Computed values

| Compound | Case | Method | Remark | Result |
|---|---|---|---|---|
| clean ruthenium (0001) surface | bis(cyclopentadienyl)ruthenium adsorbed on a full inhibitor layer of trimethoxy(propyl)silane (bound by Si(nPr)(OMe)3 → SiC6H15O3* + ½ H2; 1.9 per nm²), 1.57 nm² cell | transition-state theory on r2SCAN+rVV10 | not checked against measurements; with estimated vibrations | Arrhenius activation energy of molecular desorption (250 °C) 0.62 eV; log10 of the prefactor of molecular desorption in s⁻¹ (250 °C) 16.3; log10 of the rate constant of molecular desorption in s⁻¹ (150 °C) 8.9; log10 of the rate constant of molecular desorption in s⁻¹ (250 °C) 10.3; log10 of the rate constant of molecular desorption in s⁻¹ (350 °C) 11.3 |
| amorphous SiO2 with 4.1 OH per nm² | trimethylindium adsorbed, 1.45 nm² cell | transition-state theory on HSE06-D3(BJ)//r2SCAN+rVV10 | not checked against measurements; one patch of a glass that a learned potential made; the slab has a lower form | Arrhenius activation energy of molecular desorption (250 °C) 0.68 eV; log10 of the rate constant of molecular desorption in s⁻¹ (150 °C) 9.8; log10 of the rate constant of molecular desorption in s⁻¹ (250 °C) 11.4; log10 of the rate constant of molecular desorption in s⁻¹ (350 °C) 12.4; log10 of the rate constant of molecular desorption in s⁻¹ (450 °C) 13.2 |
| a-Si3N4 surface bearing 4.3 NH2 groups and 4.3 NH groups per nm² | Hf(NO3)4 adsorbed on a full inhibitor layer of acetylacetone (enol) (bound by Hacac + NH2* → C5H7O2* + NH3; 3.4 per nm²), less one molecule per cell,, 1.16 nm² cell | transition-state theory on HSE06-D3(BJ)//r2SCAN+rVV10 | not checked against measurements; one patch of a glass that a learned potential made; the slab has a lower form; with estimated vibrations | Arrhenius activation energy of molecular desorption (250 °C) 1.38 eV; log10 of the rate constant of molecular desorption in s⁻¹ (150 °C) 4.2; log10 of the rate constant of molecular desorption in s⁻¹ (250 °C) 7.3; log10 of the rate constant of molecular desorption in s⁻¹ (350 °C) 9.4 |
| clean tungsten (110) surface | (cyclopentadienyl)tris(dimethylamido)hafnium adsorbed on a full inhibitor layer of benzenethiol (bound by PhSH → C6H5* + S* + ½ H2; 2.0 per nm²), 1.48 nm² cell | transition-state theory on r2SCAN+rVV10 | not checked against measurements; with estimated vibrations | Arrhenius activation energy of molecular desorption (250 °C) 0.93 eV; log10 of the prefactor of molecular desorption in s⁻¹ (250 °C) 19.1; log10 of the rate constant of molecular desorption in s⁻¹ (150 °C) 8.0; log10 of the rate constant of molecular desorption in s⁻¹ (250 °C) 10.1; log10 of the rate constant of molecular desorption in s⁻¹ (350 °C) 11.6 |
| amorphous Al2O3 with 7.2 OH per nm² | Mo(CO)6 adsorbed on a full inhibitor layer of acetic acid (bound by AcOH + OH* → C2H3O2* + H2O; 5.4 per nm²), 1.11 nm² cell | transition-state theory on r2SCAN+rVV10 | not checked against measurements; one patch of a glass that a learned potential made; the reference layer relaxed to a lower form; the slab has a lower form; with estimated vibrations | Arrhenius activation energy of molecular desorption (250 °C) 0.45 eV; log10 of the prefactor of molecular desorption in s⁻¹ (250 °C) 16.4; log10 of the rate constant of molecular desorption in s⁻¹ (150 °C) 11.0; log10 of the rate constant of molecular desorption in s⁻¹ (250 °C) 12.0; log10 of the rate constant of molecular desorption in s⁻¹ (350 °C) 12.7 |
| amorphous HfO2 film surface with an areal OH density of 6.7/nm² | tetrakis(tert-butoxo)hafnium adsorbed on a full inhibitor layer of acetylacetone (enol) (bound by Hacac + OH* → C5H7O2* + H2O; 3.3 per nm²), less one molecule per cell,, 1.19 nm² cell | transition-state theory on optB88-vdW//r2SCAN+rVV10 | not checked against measurements; crowded by its periodic images; one patch of a glass that a learned potential made; with estimated vibrations | Arrhenius activation energy of molecular desorption (250 °C) 1.18 eV; log10 of the rate constant of molecular desorption in s⁻¹ (150 °C) 6.8; log10 of the rate constant of molecular desorption in s⁻¹ (250 °C) 9.5; log10 of the rate constant of molecular desorption in s⁻¹ (350 °C) 11.3 |